First-principles data

We ran DFT (r2SCAN) on P on N's site in GaAl7N8 in Cm (an ordered alloy, on the 2a site with 3 Al + 1 Ga neighbours at a mean 1.91 Å) and found that its Bader charge of the P atom (defect charge +6) is 2.04 e and its Bader charge of the P atom (defect charge 0) is -2.07 e.
When P on Si's site in ZrSiO4 in I41/amd is calculated with DFT (r2SCAN), the Bader charge of the P atom (defect charge +1) is 3.91 e and the Bader charge of the P atom (defect charge -1) is 2.38 e.
When a phosphorus-on-molybdenum substitution (P_Mo) in 2H-molybdenum(IV) selenide is calculated with r²SCAN+rVV10, the Bader charge of the P atom (defect charge 0) is 0.20 e and the Bader charge of the P atom (defect charge -1) is 0.21 e.
We ran r²SCAN+rVV10 on a neutral P atom on N's site in GaN(10-10) clean surface (in-plane supercell area 1.32 nm²) and found that its Bader charge of the P atom (in the top atomic layer) is -0.88 e, its Bader charge of the P atom (in the second atomic layer) is -0.99 e, its Bader charge of the P atom (in the third atomic layer) is -1.14 e, its Bader charge of the P atom (in the fourth atomic layer) is -1.10 e and its Bader charge of the P atom (in the sixth atomic layer) is -1.11 e.
When a phosphorus-on-oxygen substitution (P_O) in LiNbO3-type lithium metatantalate is calculated with DFT (r2SCAN), the Bader charge of the P atom (defect charge +7) is 3.90 e, the Bader charge of the P atom (defect charge +5) is 2.20 e, the Bader charge of the P atom (defect charge +3) is 1.29 e and the Bader charge of the P atom (defect charge -1) is -1.22 e.
We ran DFT (r2SCAN) on a phosphorus-on-carbon substitution (P_C) in Si2CN4 (silicon carbodiimide nitride) in Aea2, no. 41 (remark: this charge state isn't settled) and found that its Bader charge of the P atom (defect charge -3) is 2.57 e.
We ran DFT (r2SCAN) on a phosphorus interstitial (P_i) in tetragonal magnesium difluoride and found that its Bader charge of the P atom (defect charge -2) is -1.49 e and its Bader charge of the P atom (defect charge -3) is -2.21 e.
We ran DFT (r2SCAN) on a phosphorus-on-nitrogen substitution (P_N) in ScAl7N8 in Cm, no. 8 (ordered alloy, Wyckoff position 2a, coordinated by 4 Al at an average distance of 1.94 Å) and found that its Bader charge of the P atom (defect charge +6) is 2.03 e and its Bader charge of the P atom (defect charge 0) is -2.35 e.
We ran DFT (r2SCAN) on a phosphorus interstitial (P_i) in WO3 (tungstic oxide) in P2_1/c, no. 14 and found that its Bader charge of the P atom (defect charge +5) is 3.90 e and its Bader charge of the P atom (defect charge +3) is 2.36 e.
When interstitial P in wurtzite GaN in P63mc is calculated with DFT (r2SCAN) (remark: the guest may have taken a host atom's site), the Bader charge of the P atom (defect charge +5) is 3.47 e.
We ran DFT (r2SCAN) on a phosphorus-on-zinc substitution (P_Zn) in inverse spinel dizinc stannate in P4_122, no. 91 (Wyckoff position 4c, coordinated by 4 O at an average distance of 1.99 Å) and found that its Bader charge of the P atom (defect charge +3) is 3.87 e.
When a phosphorus-on-selenium substitution (P_Se) in α-arsenic(III) selenide (site 4e (2 × As, mean bond length 2.41 Å)) is calculated with r²SCAN+rVV10, the Bader charge of the P atom (defect charge +1) is 0.03 e, the Bader charge of the P atom (defect charge 0) is -0.14 e and the Bader charge of the P atom (defect charge -1) is -0.29 e.
We ran DFT (r2SCAN) on a phosphorus-on-oxygen substitution (P_O) in alpha-gallia in R-3c, no. 167 and found that its Bader charge of the P atom (defect charge +7) is 3.90 e, its Bader charge of the P atom (defect charge +5) is 2.20 e, its Bader charge of the P atom (defect charge +4) is 1.63 e, its Bader charge of the P atom (defect charge +3) is 1.19 e, its Bader charge of the P atom (defect charge +1) is 0.06 e and its Bader charge of the P atom (defect charge -1) is -0.96 e.
When a phosphorus-on-titanium substitution (P_Ti) in rutile titania in P4_2/mnm, no. 136 is calculated with DFT (r2SCAN), the Bader charge of the P atom (defect charge +1) is 3.73 e.
When a phosphorus-on-arsenic substitution (P_As) in B3 aluminium arsenide is calculated with DFT (r2SCAN), the Bader charge of the P atom (defect charge 0) is -2.20 e.
When a phosphorus-on-nitrogen substitution (P_N) in YAl3N4 in Cm, no. 8 (ordered alloy, Wyckoff position 2a, coordinated by 4 Al at an average distance of 2.02 Å) is calculated with DFT (r2SCAN), the Bader charge of the P atom (defect charge 0) is -2.31 e.
When a phosphorus interstitial (P_i) in trigonal LN is calculated with DFT (r2SCAN) (remark: this charge state isn't settled), the Bader charge of the P atom (defect charge +5) is 3.88 e, the Bader charge of the P atom (defect charge +3) is 2.69 e and the Bader charge of the P atom (defect charge -1) is 0.15 e.
We ran DFT (r2SCAN) on a phosphorus interstitial (P_i) in cassiterite (stannic oxide) (remark: this charge state isn't settled) and found that its Bader charge of the P atom (defect charge +5) is 3.86 e and its Bader charge of the P atom (defect charge +3) is 2.84 e.
When a phosphorus interstitial (P_i) in cubic zinc(II) selenide is calculated with DFT (r2SCAN), the Bader charge of the P atom (defect charge +3) is 0.34 e, the Bader charge of the P atom (defect charge +2) is 0.16 e, the Bader charge of the P atom (defect charge +1) is -0.04 e and the Bader charge of the P atom (defect charge -1) is -0.58 e.
We ran DFT (r2SCAN) on a phosphorus-on-nitrogen substitution (P_N) in anosovite-type tritantalum pentanitride (site 8f (4 × Ta, mean bond length 2.12 Å)) and found that its Bader charge of the P atom (defect charge +6) is 2.30 e, its Bader charge of the P atom (defect charge +4) is 1.15 e and its Bader charge of the P atom (defect charge 0) is -1.17 e.
We ran DFT (r2SCAN) on a phosphorus interstitial (P_i) in GeSi3 in P-4m2, no. 115 (ordered alloy) (remark: may be far off, from a poor partition) and found that its Bader charge of the P atom (defect charge +1) is -1.25 e, its Bader charge of the P atom (defect charge 0) is -1.38 e and its Bader charge of the P atom (defect charge -1) is -1.50 e.
When a phosphorus-on-antimony substitution (P_Sb) in zincblende gallium(III) antimonide in F-43m, no. 216 is calculated with r²SCAN+rVV10, the Bader charge of the P atom (defect charge 0) is -0.85 e.
When P on Zr's site in HfZrO4 in Cmmm is calculated with DFT (r2SCAN), the Bader charge of the P atom (defect charge +1) is 3.83 e and the Bader charge of the P atom (defect charge -1) is 2.28 e.
When a phosphorus-on-nitrogen substitution (P_N) in sinoite (disilicon dinitride oxide) is calculated with DFT (r2SCAN) (remark: this charge state isn't settled), the Bader charge of the P atom (defect charge -3) is -1.86 e.